Relaxed structures from a DFT study of F on Se's site in free-standing monolayer SnSe (puckered)

They can include metastable forms and reference structures, such as a clean host or a free molecule. Learned potentials proposed many of the starting structures, and made any amorphous part.

A slab (FSe49Sn50, charge +2, net moment 1 μB), relaxed in r2SCAN+rVV10:
100
Lattice="20.8404 0 0 0 22.4615 0 0 0 19" pbc="T T F"
Sn 0.07 0.077 7.92
Sn 4.192 0.011 8
Sn -0.002 4.582 7.989
Sn 0.006 9.035 8.047
Sn 4.186 9.023 8.044
Sn 0 13.495 8.049
Sn 20.828 17.96 8.036
Sn 8.351 0.024 8.116
Sn 12.512 0.024 8.145
Se 2.081 2.681 8.132
Sn 4.202 4.55 8.052
Sn 8.342 4.513 8.101
Sn 12.472 4.541 8.132
Sn 16.654 4.529 8.13
Sn 8.314 9.003 8.118
Sn 12.514 8.986 8.142
Sn 16.677 9.02 8.081
Sn 4.186 13.503 8.054
Sn 8.378 13.492 8.112
Sn 12.511 13.49 8.116
Sn 16.661 13.504 8.087
Sn 4.183 17.976 8.067
Sn 8.357 18.005 8.124
Sn 16.692 18.021 8.127
Sn 16.689 0.102 8.162
Sn 12.528 18.04 8.162
Se 2.072 20.618 8.23
Se 6.259 2.641 8.286
Se 18.813 2.63 8.275
Se 2.105 7.161 8.262
Se 18.745 7.151 8.305
Se 2.092 11.622 8.278
Se 6.293 11.646 8.308
Se 18.748 11.624 8.293
Se 2.087 16.112 8.282
Se 6.265 16.111 8.346
Se 18.739 16.094 8.308
Se 6.256 20.612 8.319
Se 10.42 2.639 8.38
Se 14.563 2.676 8.366
Se 6.237 7.108 8.357
Se 10.412 7.146 8.352
Se 14.639 7.065 8.352
Se 10.463 11.573 8.373
Se 14.57 11.619 8.35
Se 10.45 16.159 8.378
Se 14.631 16.169 8.385
Se 10.43 20.6 8.367
Se 14.63 20.647 8.395
Se 18.842 20.765 8.435
F 0.402 0.56 9.978
Se 4.103 0.434 10.663
Sn 1.902 2.13 10.745
Se 4.088 4.796 10.74
Se 0.034 4.949 10.669
Se 0.01 9.372 10.732
Se 4.176 9.397 10.727
Se 0.009 13.861 10.736
Se 4.172 13.856 10.74
Se 0.005 18.32 10.714
Se 4.116 18.407 10.748
Se 8.306 0.394 10.786
Se 12.485 0.387 10.816
Se 16.659 0.534 10.827
Se 16.801 4.768 10.839
Se 8.3 4.869 10.782
Se 12.477 4.936 10.814
Se 12.561 9.296 10.837
Se 8.321 9.368 10.802
Se 16.688 9.388 10.762
Se 8.368 13.862 10.796
Se 12.521 13.888 10.797
Se 16.68 13.852 10.775
Se 8.31 18.385 10.8
Se 12.535 18.401 10.841
Se 16.753 18.436 10.815
Sn 18.586 2.535 10.949
Sn 2.098 6.794 10.94
Sn 2.063 20.235 10.915
Sn 6.207 2.293 10.969
Sn 6.186 6.692 11.025
Sn 10.354 6.78 11.029
Sn 14.511 6.809 11.013
Sn 18.821 6.803 10.979
Sn 10.421 11.202 11.038
Sn 2.095 11.266 10.951
Sn 6.241 11.274 10.98
Sn 14.619 11.253 11.018
Sn 18.77 11.266 10.966
Sn 2.087 15.74 10.96
Sn 6.271 15.719 11.013
Sn 14.603 15.737 11.049
Sn 18.771 15.736 10.98
Sn 10.441 15.764 11.044
Sn 6.242 20.266 11.004
Sn 10.38 2.251 11.06
Sn 14.51 2.313 11.056
Sn 18.822 20.228 11.08
Sn 10.413 20.254 11.055
Sn 14.602 20.285 11.071

A slab (FSe49Sn50, charge +1), relaxed in r2SCAN+rVV10:
100
Lattice="20.8404 0 0 0 22.4615 0 0 0 19" pbc="T T F"
Sn 0.067 0.046 7.872
Sn 4.198 4.549 8.037
Sn 20.837 4.583 7.981
Sn 4.191 22.456 7.974
Sn 8.35 0.01 8.083
Sn 12.51 0.01 8.117
Sn 16.684 0.094 8.138
Se 2.074 2.695 8.135
Sn 8.338 4.509 8.082
Sn 12.472 4.541 8.118
Sn 16.661 4.516 8.114
Sn 0.006 9.042 8.099
Sn 4.185 9.032 8.097
Sn 16.679 9.027 8.134
Sn 4.187 13.496 8.133
Sn 20.837 13.49 8.127
Sn 20.827 17.939 8.083
Sn 4.182 17.956 8.102
Sn 8.356 17.991 8.148
Sn 8.315 9.007 8.163
Sn 12.518 8.977 8.187
Sn 8.381 13.489 8.19
Sn 12.515 13.494 8.195
Sn 16.659 13.497 8.166
Sn 12.528 18.028 8.185
Sn 16.696 18.013 8.174
Se 2.07 20.604 8.24
Se 6.25 2.646 8.288
Se 18.829 2.626 8.29
Se 2.105 7.178 8.324
Se 6.251 20.615 8.342
Se 10.419 2.65 8.38
Se 14.563 2.685 8.376
Se 6.237 7.126 8.401
Se 14.646 7.07 8.397
Se 10.409 7.152 8.403
Se 18.744 7.168 8.36
Se 2.091 11.628 8.387
Se 18.746 11.629 8.404
Se 6.296 11.65 8.415
Se 2.087 16.106 8.371
Se 6.267 16.104 8.426
Se 18.735 16.089 8.406
Se 10.428 20.599 8.393
Se 14.632 20.649 8.422
Se 18.84 20.766 8.444
Se 10.47 11.582 8.456
Se 14.565 11.624 8.454
Se 10.448 16.159 8.456
Se 14.634 16.172 8.466
F 0.388 0.547 9.929
Se 4.091 0.439 10.631
Se 8.301 0.404 10.749
Sn 1.87 2.1 10.725
Se 4.092 4.798 10.723
Se 0.036 4.946 10.66
Se 0.003 18.336 10.745
Se 12.482 0.398 10.784
Se 16.659 0.538 10.802
Se 16.806 4.759 10.821
Se 8.292 4.859 10.761
Se 12.473 4.928 10.8
Se 0.008 9.37 10.775
Se 4.181 9.392 10.771
Se 8.328 9.367 10.84
Se 16.684 9.385 10.809
Se 0.01 13.868 10.797
Se 4.175 13.864 10.803
Se 16.673 13.856 10.839
Se 4.115 18.424 10.77
Se 8.305 18.405 10.813
Se 16.761 18.466 10.847
Se 12.563 9.278 10.875
Se 8.377 13.869 10.861
Se 12.52 13.907 10.863
Se 12.536 18.42 10.853
Sn 2.058 20.246 10.918
Sn 6.199 2.29 10.958
Sn 10.375 2.253 11.046
Sn 18.587 2.528 10.951
Sn 2.097 6.78 10.99
Sn 14.502 6.794 11.048
Sn 18.823 6.784 11.021
Sn 6.238 20.278 11.021
Sn 14.507 2.311 11.052
Sn 6.179 6.678 11.056
Sn 10.344 6.755 11.069
Sn 2.095 11.247 11.056
Sn 10.425 11.184 11.113
Sn 14.619 11.233 11.117
Sn 18.769 11.248 11.073
Sn 6.243 11.255 11.083
Sn 2.087 15.734 11.051
Sn 6.273 15.715 11.09
Sn 14.605 15.741 11.128
Sn 18.769 15.726 11.077
Sn 10.442 15.77 11.121
Sn 10.411 20.263 11.072
Sn 14.602 20.3 11.091
Sn 18.831 20.254 11.085

A slab (FSe49Sn50, charge +1), relaxed in r2SCAN+rVV10:
100
Lattice="20.8404 0 0 0 22.4615 0 0 0 19" pbc="T T F"
Sn 0.001 4.601 7.779
Sn 4.206 4.536 7.866
Sn 8.356 4.496 7.92
Sn 12.487 4.495 7.919
Sn 16.635 4.536 7.864
Sn 8.336 9.018 7.95
Sn 0 9.064 7.889
Sn 4.181 9.056 7.893
Sn 16.66 9.056 7.892
Se 2.085 2.71 7.986
Se 18.756 2.711 7.977
Sn 12.505 9.018 7.951
Sn 0 13.534 7.99
Sn 4.174 13.529 7.992
Sn 8.353 13.508 8.002
Sn 12.487 13.508 8.002
Sn 16.666 13.53 7.992
Sn 8.334 18.034 8.05
Sn 12.507 18.034 8.049
Sn 8.315 22.457 8.015
Sn 12.525 22.458 8.015
Sn 16.723 0.046 8.062
Sn 4.119 0.051 8.065
Se 2.11 7.193 8.116
Se 18.731 7.192 8.116
Sn 4.166 17.98 8.08
Sn 16.675 17.981 8.079
Se 6.269 2.645 8.205
Se 10.421 2.63 8.248
Se 14.574 2.642 8.203
Se 6.227 7.124 8.157
Se 14.614 7.124 8.155
Se 10.421 7.165 8.18
Se 10.42 11.563 8.222
Se 2.086 11.651 8.213
Se 6.278 11.667 8.227
Se 14.563 11.667 8.227
Se 18.755 11.652 8.212
Sn 0.001 18.014 8.157
Se 2.077 16.123 8.341
Se 6.253 16.12 8.274
Se 14.587 16.12 8.274
Se 18.765 16.124 8.34
Se 10.42 16.191 8.309
Se 6.193 20.639 8.339
Se 10.42 20.592 8.297
Se 14.648 20.639 8.338
Se 1.985 20.716 8.547
Se 18.858 20.711 8.542
Sn 0 0.033 9.15
Se 0 5.018 10.463
Se 4.047 4.797 10.581
Se 16.795 4.795 10.58
Se 8.338 4.948 10.587
Se 12.507 4.946 10.587
Se 8.292 9.321 10.643
Se 12.55 9.322 10.644
Se 0 9.372 10.571
Se 4.175 9.408 10.571
Se 16.666 9.408 10.57
Se 8.341 0.406 10.678
Se 12.501 0.405 10.678
Se 4.14 0.59 10.702
Se 16.705 0.587 10.699
Sn 2.217 2.6 10.661
Sn 18.63 2.595 10.652
Se 0 13.842 10.675
Se 4.188 13.835 10.672
Se 16.653 13.836 10.672
Se 8.367 13.854 10.674
Se 12.473 13.853 10.674
Se 4.184 18.308 10.742
Se 16.657 18.308 10.742
Se 8.311 18.394 10.727
Se 12.53 18.395 10.726
Sn 6.313 6.821 10.805
Sn 14.535 6.816 10.803
Sn 2.062 6.854 10.785
Sn 18.779 6.853 10.786
Sn 6.304 2.337 10.894
Sn 10.421 2.256 10.922
Sn 14.54 2.335 10.892
Sn 10.423 6.807 10.854
Sn 10.421 11.201 10.879
Sn 2.085 11.259 10.875
Sn 6.232 11.266 10.895
Sn 14.609 11.266 10.895
Sn 18.755 11.259 10.874
Sn 6.263 15.723 10.944
Sn 14.577 15.723 10.945
Se 0.003 18.285 10.861
Sn 2.094 15.689 11.001
Sn 10.42 15.737 10.969
Sn 18.746 15.69 10.999
Sn 6.232 20.228 11
Sn 14.609 20.229 11
Sn 10.421 20.256 10.97
F 0.003 21.686 11.073
Sn 2.082 20.137 11.221
Sn 18.76 20.134 11.215

A slab (FSe49Sn50, net moment 1 μB), relaxed in r2SCAN+rVV10:
100
Lattice="20.8404 0 0 0 22.4615 0 0 0 19" pbc="T T F"
Sn 16.616 4.573 7.911
Sn 20.818 4.576 7.862
Sn 16.687 -0.001 8.032
Se 18.698 2.751 7.987
Sn 4.177 4.522 7.988
Sn 8.355 4.522 8.02
Sn 12.504 4.49 7.988
Sn 4.161 9.044 8.023
Sn 16.636 9.05 7.978
Sn 12.488 9.054 8.028
Sn 20.827 9.056 7.986
Sn 8.324 -0.001 8.084
Sn 12.513 0.019 8.069
Se 2.057 2.67 8.141
Sn 8.332 9.011 8.059
Sn 0.001 13.537 8.071
Sn 4.171 13.542 8.086
Sn 8.314 13.535 8.095
Sn 12.464 13.497 8.09
Sn 16.663 13.528 8.065
Sn 8.327 18.003 8.124
Sn 12.495 18.012 8.115
Sn 16.663 17.977 8.128
Sn 4.133 22.449 8.099
Se 14.584 2.632 8.233
Se 2.089 7.181 8.227
Se 18.733 7.19 8.19
Sn 0.01 18.017 8.155
Sn 4.151 18.031 8.153
Se 10.418 2.639 8.3
Se 6.267 2.672 8.283
Se 6.21 7.108 8.26
Se 10.413 7.166 8.273
Se 14.563 7.186 8.259
Se 10.376 11.598 8.314
Se 2.087 11.661 8.301
Se 6.251 11.663 8.329
Se 14.564 11.662 8.299
Se 18.754 11.659 8.289
Se 14.572 16.11 8.348
Se 10.422 20.608 8.35
Se 14.606 20.62 8.348
Se 2.079 16.134 8.381
Se 6.264 16.119 8.352
Se 18.752 16.127 8.368
Se 10.423 16.156 8.383
Se 6.232 20.613 8.395
Se 18.788 20.625 8.439
Se 2.101 20.596 8.469
Sn 20.761 0.053 8.821
Se 20.788 4.943 10.542
Sn 19.005 2.13 10.587
Se 12.526 4.902 10.648
Se 16.697 4.867 10.59
Se 8.356 0.417 10.738
Se 12.538 0.428 10.726
Se 4.15 0.546 10.741
Se 16.748 0.493 10.668
Se 4.047 4.806 10.697
Se 8.354 4.944 10.689
Se 8.274 9.32 10.742
Se 4.153 9.396 10.693
Se 12.494 9.391 10.703
Se 16.664 9.396 10.651
Se 20.833 9.384 10.661
Se 16.656 13.853 10.739
Se 20.833 13.866 10.745
Sn 2.24 2.57 10.805
Se 12.477 13.839 10.762
Se 4.169 13.869 10.759
Se 8.346 13.867 10.76
Se 4.213 18.278 10.816
Se 16.657 18.336 10.792
Se 20.827 18.313 10.84
Se 8.343 18.386 10.798
Se 12.527 18.404 10.782
F 0.182 21.689 10.786
Sn 14.657 2.329 10.912
Sn 14.633 6.741 10.915
Sn 2 6.794 10.884
Sn 6.322 6.815 10.907
Sn 10.478 6.785 10.937
Sn 18.716 6.786 10.854
Sn 18.745 11.253 10.948
Sn 6.307 2.313 10.956
Sn 10.458 2.273 10.972
Sn 10.4 11.234 10.973
Sn 2.069 11.261 10.961
Sn 6.223 11.258 10.989
Sn 14.584 11.253 10.963
Sn 2.086 15.734 11.042
Sn 10.402 15.719 11.041
Sn 14.573 15.715 11.011
Sn 18.746 15.72 11.029
Sn 6.228 15.777 11.02
Sn 10.43 20.267 11.02
Sn 14.606 20.253 11.015
Sn 2.025 20.236 11.138
Sn 6.232 20.192 11.056
Sn 18.753 20.186 11.114

A slab (FSe49Sn50, net moment 1 μB), relaxed in r2SCAN+rVV10:
100
Lattice="20.8404 0 0 0 22.4615 0 0 0 19" pbc="T T F"
Sn 0.096 22.39 7.838
Sn 4.166 0.02 8.086
Sn 20.795 4.583 8.056
Sn 20.828 17.903 8.059
Sn 4.192 17.959 8.099
Sn 8.337 0.042 8.165
Sn 12.521 0.047 8.19
Sn 16.715 0.087 8.172
Sn 4.114 4.506 8.211
Sn 8.301 4.496 8.222
Sn 12.503 4.512 8.23
Sn 16.668 4.537 8.197
Sn 4.183 9.016 8.192
Sn 8.325 8.963 8.243
Sn 12.468 8.989 8.244
Sn 16.624 9.043 8.199
Sn 20.828 9.052 8.176
Sn 4.202 13.487 8.169
Sn 8.352 13.515 8.229
Sn 12.473 13.514 8.234
Sn 16.626 13.495 8.19
Sn 20.834 13.487 8.153
Sn 8.345 18.026 8.194
Sn 12.514 18.048 8.215
Sn 16.678 18.006 8.167
Se 2.097 20.513 8.16
Se 18.838 20.679 8.348
Se 6.194 2.63 8.413
Se 1.957 2.674 8.351
Se 18.798 2.667 8.403
Se 2.083 7.181 8.424
Se 18.726 7.2 8.436
Se 2.098 11.634 8.425
Se 18.729 11.638 8.431
Se 2.103 16.083 8.356
Se 6.277 16.12 8.443
Se 18.71 16.068 8.38
Se 6.241 20.629 8.358
Se 10.429 20.641 8.435
Se 14.636 20.662 8.428
Se 10.412 2.644 8.454
Se 14.612 2.651 8.453
Se 6.229 7.104 8.486
Se 10.4 7.087 8.494
Se 14.576 7.132 8.466
Se 6.292 11.628 8.466
Se 10.423 11.632 8.501
Se 14.533 11.623 8.48
Se 10.439 16.169 8.467
Se 14.609 16.174 8.469
F 0.415 0.205 9.924
Se 3.994 0.358 10.734
Se 20.829 4.957 10.744
Se 20.833 18.292 10.707
Se 8.283 0.397 10.832
Se 16.793 0.439 10.834
Se 20.835 9.418 10.841
Se 0.001 13.886 10.813
Se 4.179 13.883 10.829
Se 4.107 18.423 10.759
Se 8.296 18.434 10.846
Se 16.768 18.465 10.834
Se 12.529 0.408 10.856
Sn 1.432 2.023 10.887
Se 4.082 4.831 10.877
Se 8.289 4.828 10.893
Se 12.508 4.861 10.9
Se 16.73 4.867 10.875
Se 12.488 9.346 10.912
Se 4.169 9.398 10.859
Se 8.329 9.361 10.905
Se 16.654 9.407 10.87
Se 8.349 13.919 10.894
Se 12.501 13.936 10.898
Se 16.651 13.874 10.853
Se 12.539 18.439 10.874
Sn 2.045 20.25 10.856
Sn 2.086 15.759 11.037
Sn 6.179 20.334 11.036
Sn 18.846 20.263 11.006
Sn 6.084 2.191 11.067
Sn 10.393 2.248 11.113
Sn 14.661 2.245 11.116
Sn 18.885 2.411 11.056
Sn 6.184 6.676 11.149
Sn 14.595 6.733 11.126
Sn 2.082 6.789 11.084
Sn 18.744 6.816 11.095
Sn 14.56 11.249 11.143
Sn 2.088 11.278 11.095
Sn 6.255 11.25 11.131
Sn 18.742 11.282 11.1
Sn 6.258 15.76 11.108
Sn 10.418 15.812 11.133
Sn 14.59 15.766 11.131
Sn 18.757 15.753 11.056
Sn 10.404 20.276 11.106
Sn 14.633 20.323 11.094
Sn 10.386 6.696 11.157
Sn 10.409 11.214 11.162

A slab (FSe49Sn50, net moment 1 μB), relaxed in r2SCAN+rVV10:
100
Lattice="20.8404 0 0 0 22.4615 0 0 0 19" pbc="T T F"
Se 2.165 2.762 7.94
Sn 4.239 4.602 7.917
Sn 4.173 22.417 7.921
Sn 8.35 0.023 8.016
Sn 8.359 4.515 7.975
Sn 12.515 4.528 8.039
Sn 20.835 4.542 7.973
Sn 4.177 9.033 8.027
Sn 12.521 0.009 8.068
Sn 16.701 0.003 8.108
Sn 16.701 4.483 8.098
Sn 0 9.024 8.054
Sn 8.359 9.049 8.063
Sn 12.532 9.004 8.086
Sn 16.682 9.014 8.091
Sn 4.166 13.518 8.081
Sn 8.345 13.52 8.096
Sn 12.519 13.515 8.116
Sn 16.674 13.516 8.118
Sn 20.832 13.515 8.1
Sn 4.134 18.023 8.102
Sn 8.333 17.991 8.083
Sn 12.506 18.002 8.102
Sn 16.688 18.018 8.142
Sn 20.823 18.005 8.098
Se 6.274 2.657 8.179
Se 10.432 2.651 8.278
Se 14.588 2.66 8.329
Se 14.618 7.118 8.333
Se 2.086 7.156 8.257
Se 6.273 7.187 8.284
Se 10.434 7.164 8.301
Se 18.758 7.155 8.315
Se 10.434 11.648 8.342
Se 2.079 11.653 8.332
Se 6.259 11.657 8.328
Se 2.046 20.603 8.267
Se 6.262 20.6 8.279
Se 10.43 20.612 8.318
Se 18.8 2.596 8.385
Se 14.59 11.647 8.373
Se 18.753 11.646 8.357
Se 2.078 16.14 8.355
Se 6.229 16.149 8.354
Se 10.419 16.135 8.367
Se 18.745 16.127 8.387
Se 14.607 16.152 8.373
Se 14.598 20.603 8.376
Se 18.823 20.67 8.435
Sn 0.04 0.187 8.555
Sn 1.901 1.985 10.496
Se 4.17 0.446 10.566
F 19.88 0.352 10.633
Se 4.149 4.831 10.602
Se 0.055 4.869 10.645
Se 8.32 4.891 10.646
Se 8.316 0.425 10.671
Se 12.479 0.417 10.728
Se 12.492 4.906 10.707
Se 0.013 9.376 10.725
Se 4.175 9.386 10.696
Se 8.342 9.389 10.734
Se 8.313 18.408 10.746
Se 16.575 0.418 10.775
Se 16.712 4.858 10.759
Se 12.513 9.364 10.756
Se 16.681 9.374 10.761
Se 0.006 13.88 10.77
Se 4.168 13.88 10.75
Se 8.333 13.882 10.766
Se 12.505 13.894 10.783
Se 16.67 13.879 10.789
Se 0.012 18.372 10.767
Se 4.137 18.43 10.778
Se 12.48 18.379 10.768
Se 16.667 18.376 10.814
Sn 6.225 2.333 10.851
Sn 10.391 2.285 10.948
Sn 2.101 6.72 10.92
Sn 6.207 6.716 10.936
Sn 2.081 20.269 10.934
Sn 14.523 2.309 11
Sn 14.607 6.735 10.996
Sn 18.82 6.718 10.972
Sn 10.397 6.765 10.96
Sn 2.095 11.24 10.994
Sn 6.249 11.248 10.99
Sn 10.427 11.24 11.006
Sn 14.598 11.233 11.033
Sn 18.77 11.233 11.018
Sn 6.249 15.738 11.012
Sn 10.42 15.75 11.031
Sn 18.76 15.738 11.047
Sn 2.079 15.75 11.02
Sn 14.594 15.753 11.038
Sn 14.558 20.234 11.043
Sn 6.256 20.292 10.958
Sn 10.402 20.267 10.99
Sn 18.704 2.134 11.054
Sn 18.737 20.231 11.083

A slab (FSe49Sn50, net moment 1 μB), relaxed in r2SCAN+rVV10:
100
Lattice="20.8404 0 0 0 22.4615 0 0 0 19" pbc="T T F"
Se 2.162 2.754 7.942
Sn 4.234 4.596 7.913
Sn 4.171 22.41 7.913
Sn 8.349 0.018 8.009
Sn 8.356 4.514 7.967
Sn 12.511 4.527 8.027
Sn 20.835 4.538 7.969
Sn -0.002 9.022 8.049
Sn 4.174 9.031 8.023
Sn 12.52 0.005 8.06
Sn 16.7 0.002 8.102
Sn 16.697 4.484 8.087
Sn 8.354 9.047 8.057
Sn 12.529 9.006 8.082
Sn 16.681 9.014 8.086
Sn 4.163 13.517 8.078
Sn 8.342 13.521 8.095
Sn 12.516 13.513 8.115
Sn 16.673 13.515 8.119
Sn 20.831 13.513 8.1
Sn 4.13 18.025 8.1
Sn 8.331 17.986 8.078
Sn 12.506 17.999 8.1
Sn 16.687 18.016 8.144
Sn 20.82 18.005 8.099
Se 6.272 2.655 8.172
Se 10.43 2.65 8.268
Se 14.584 2.66 8.319
Se 14.616 7.12 8.324
Se 2.084 7.154 8.253
Se 6.269 7.184 8.278
Se 10.43 7.164 8.293
Se 18.756 7.152 8.31
Se 10.431 11.647 8.34
Se 2.076 11.65 8.331
Se 6.256 11.658 8.325
Se 2.045 20.6 8.257
Se 6.264 20.595 8.274
Se 10.428 20.609 8.312
Se 18.796 2.595 8.37
Se 14.589 11.644 8.372
Se 18.752 11.645 8.356
Se 2.074 16.141 8.354
Se 6.226 16.146 8.35
Se 10.42 16.131 8.365
Se 18.743 16.125 8.387
Se 14.608 16.152 8.375
Se 14.596 20.6 8.372
Se 18.825 20.675 8.439
Sn 0.035 0.195 8.561
Sn 1.904 1.974 10.501
Se 4.176 0.439 10.558
F 19.879 0.366 10.635
Se 4.146 4.827 10.598
Se 0.053 4.863 10.64
Se 8.318 4.887 10.637
Se 8.317 0.425 10.663
Se 12.476 0.416 10.719
Se 12.489 4.907 10.695
Se 16.71 4.854 10.748
Se 0.011 9.371 10.721
Se 4.173 9.382 10.692
Se 8.338 9.387 10.729
Se 4.165 13.879 10.747
Se 8.314 18.404 10.741
Se 16.571 0.421 10.767
Sn 6.227 2.331 10.844
Se 12.51 9.36 10.753
Se 16.68 9.37 10.757
Se 0.005 13.878 10.77
Se 8.331 13.88 10.766
Se 12.505 13.891 10.782
Se 16.669 13.876 10.791
Se 0.011 18.376 10.766
Se 4.135 18.432 10.776
Se 12.479 18.379 10.766
Se 16.667 18.38 10.815
Sn 10.39 2.286 10.939
Sn 2.099 6.717 10.916
Sn 6.204 6.712 10.93
Sn 2.08 20.277 10.925
Sn 18.691 2.151 11.044
Sn 14.519 2.308 10.991
Sn 14.603 6.735 10.986
Sn 18.819 6.714 10.967
Sn 10.395 6.764 10.951
Sn 2.093 11.235 10.991
Sn 6.246 11.246 10.987
Sn 10.423 11.236 11.002
Sn 14.596 11.229 11.031
Sn 18.769 11.228 11.016
Sn 2.077 15.749 11.018
Sn 6.246 15.736 11.009
Sn 10.419 15.749 11.029
Sn 14.594 15.749 11.04
Sn 18.759 15.736 11.047
Sn 14.557 20.235 11.04
Sn 6.255 20.289 10.953
Sn 10.401 20.264 10.985
Sn 18.738 20.232 11.087

A slab (FSe49Sn50, net moment 1 μB), relaxed in r2SCAN+rVV10:
100
Lattice="20.8404 0 0 0 22.4615 0 0 0 19" pbc="T T F"
Sn 0.111 22.397 7.843
Sn 4.178 0.024 8.085
Sn 20.805 4.587 8.058
Sn -0.001 17.91 8.06
Sn 4.203 17.964 8.096
Sn 8.35 0.048 8.166
Sn 12.533 0.052 8.192
Sn 16.726 0.095 8.177
Sn 4.127 4.513 8.212
Sn 8.312 4.501 8.225
Sn 12.515 4.516 8.233
Sn 16.681 4.538 8.199
Sn 4.192 9.02 8.191
Sn 8.335 8.966 8.242
Sn 12.479 8.99 8.24
Sn 16.635 9.047 8.195
Sn 20.838 9.054 8.174
Sn 0.005 13.491 8.151
Sn 4.212 13.491 8.166
Sn 8.363 13.518 8.224
Sn 12.484 13.519 8.229
Sn 16.638 13.498 8.185
Sn 8.356 18.031 8.19
Sn 16.692 18.013 8.169
Sn 12.526 18.053 8.213
Se 2.11 20.518 8.163
Se 1.971 2.681 8.348
Se 6.204 2.635 8.415
Se 18.809 2.669 8.404
Se 2.093 7.183 8.423
Se 18.735 7.204 8.434
Se 2.109 11.637 8.421
Se 18.741 11.642 8.426
Se 2.114 16.089 8.354
Se 6.288 16.124 8.439
Se 18.723 16.073 8.379
Se 6.254 20.635 8.357
Se 10.439 20.646 8.435
Se 14.647 20.666 8.429
Se 18.852 20.689 8.355
Se 10.423 2.648 8.456
Se 14.622 2.654 8.455
Se 6.24 7.107 8.486
Se 10.41 7.089 8.493
Se 14.587 7.134 8.465
Se 6.302 11.631 8.461
Se 10.434 11.636 8.496
Se 14.543 11.627 8.474
Se 10.45 16.173 8.462
Se 14.622 16.181 8.465
F 0.44 0.211 9.928
Se 4.008 0.363 10.735
Se -0.002 4.963 10.745
Se 0.005 18.296 10.709
Se 8.295 0.403 10.832
Se 16.803 0.443 10.839
Se 0.005 9.422 10.838
Se 0.013 13.889 10.811
Se 4.191 13.887 10.826
Se 16.662 13.877 10.848
Se 4.12 18.426 10.758
Se 8.308 18.436 10.844
Se 16.781 18.47 10.836
Se 12.541 0.412 10.859
Sn 1.459 2.025 10.885
Se 4.093 4.837 10.877
Se 8.301 4.835 10.895
Se 12.519 4.867 10.902
Se 16.742 4.868 10.876
Se 4.18 9.402 10.858
Se 8.341 9.368 10.903
Se 12.5 9.351 10.907
Se 16.665 9.412 10.865
Se 8.361 13.922 10.889
Se 12.513 13.941 10.892
Se 12.55 18.441 10.873
Sn 2.057 20.251 10.858
Sn 2.096 15.762 11.035
Sn 6.19 20.337 11.033
Sn 18.859 20.268 11.012
Sn 6.099 2.197 11.068
Sn 14.673 2.25 11.119
Sn 10.407 2.253 11.115
Sn 18.902 2.411 11.057
Sn 6.196 6.683 11.149
Sn 14.609 6.738 11.125
Sn 2.092 6.795 11.083
Sn 18.754 6.821 11.093
Sn 2.098 11.282 11.092
Sn 6.267 11.256 11.126
Sn 14.571 11.254 11.137
Sn 18.752 11.286 11.096
Sn 6.27 15.763 11.103
Sn 10.429 15.817 11.128
Sn 14.602 15.77 11.126
Sn 18.767 15.756 11.054
Sn 10.416 20.277 11.105
Sn 14.646 20.327 11.094
Sn 10.398 6.703 11.157
Sn 10.422 11.22 11.157

A slab (FSe49Sn50, charge +1), relaxed in HSE06:
100
Lattice="20.9809 0 0 0 22.5508 0 0 0 19" pbc="T T F"
Sn 0.079 0.049 7.927
Sn 4.217 0.007 7.993
Sn 4.227 4.584 8.031
Sn 20.97 4.615 7.999
Sn 8.402 0.025 8.086
Sn 12.592 0.022 8.116
Se 2.09 2.729 8.102
Sn 8.39 4.54 8.08
Sn 12.549 4.572 8.112
Sn 16.754 4.561 8.102
Sn 0.002 9.094 8.098
Sn 4.209 9.08 8.094
Sn 16.782 9.075 8.128
Sn 4.206 13.565 8.134
Sn 20.973 13.557 8.128
Sn 4.208 18.031 8.101
Sn 20.962 18.031 8.108
Sn 8.409 18.073 8.144
Sn 16.798 0.109 8.156
Se 6.289 2.668 8.232
Se 18.925 2.674 8.246
Sn 12.584 9.041 8.169
Sn 8.368 9.061 8.151
Sn 8.425 13.557 8.177
Sn 12.592 13.555 8.181
Sn 16.768 13.566 8.164
Sn 12.608 18.11 8.18
Sn 16.797 18.084 8.168
Se 2.089 20.689 8.223
Se 10.484 2.67 8.317
Se 14.656 2.708 8.312
Se 14.723 7.124 8.326
Se 2.112 7.22 8.259
Se 6.278 7.17 8.332
Se 10.473 7.196 8.327
Se 18.867 7.21 8.29
Se 2.098 11.687 8.324
Se 6.327 11.711 8.342
Se 18.868 11.689 8.337
Se 2.093 16.185 8.32
Se 6.29 20.707 8.284
Se 10.495 20.694 8.327
Se 10.528 11.643 8.388
Se 14.662 11.684 8.379
Se 6.307 16.174 8.359
Se 10.515 16.235 8.385
Se 14.722 16.238 8.399
Se 18.86 16.169 8.353
Se 14.73 20.744 8.363
Se 18.961 20.856 8.437
F 0.432 0.578 9.97
Se 4.131 0.455 10.65
Sn 1.944 2.17 10.703
Se 4.122 4.84 10.716
Se 0.026 4.984 10.675
Se 8.357 0.414 10.752
Se 12.563 0.411 10.782
Se 16.757 0.566 10.815
Se 16.897 4.809 10.809
Se 8.347 4.895 10.757
Se 12.546 4.965 10.791
Se 0 9.417 10.775
Se 4.203 9.443 10.768
Se 8.377 9.42 10.827
Se 16.789 9.437 10.801
Se 0.004 13.933 10.799
Se 4.199 13.929 10.804
Se 8.425 13.935 10.848
Se 16.779 13.922 10.836
Se 12.596 13.968 10.848
Se 0.001 18.415 10.773
Se 4.154 18.489 10.768
Se 8.362 18.487 10.807
Se 12.613 18.504 10.847
Se 16.849 18.525 10.842
Sn 6.249 2.318 10.902
Sn 18.667 2.591 10.908
Sn 2.109 6.826 10.924
Se 12.634 9.336 10.856
Sn 2.094 20.31 10.903
Sn 10.442 2.275 10.981
Sn 14.596 2.341 10.988
Sn 6.23 6.728 10.987
Sn 10.411 6.809 10.994
Sn 18.941 6.836 10.952
Sn 14.571 6.856 10.975
Sn 2.104 11.303 10.991
Sn 6.279 11.317 11.01
Sn 10.481 11.251 11.046
Sn 14.706 11.292 11.042
Sn 18.888 11.308 11.004
Sn 2.096 15.805 10.997
Sn 6.312 15.788 11.024
Sn 10.507 15.84 11.049
Sn 18.889 15.796 11.023
Sn 6.286 20.364 10.96
Sn 10.478 20.357 11.004
Sn 14.687 20.389 11.029
Sn 14.693 15.81 11.062
Sn 18.927 20.306 11.073
